Calculated properties

When a nanosheet of silicon ditelluride (SiTe2) (P-3m1, trigonal) (3-layer) is calculated with DFT-LDA, the work function is 5.03 eV.